{"formula": "rhombohedral ordered Mg0.5Cd0.5S", "sg": "R3m, #160", "xc": "HSE06+BSE", "BSE refractive index at 589 nm": 2.478}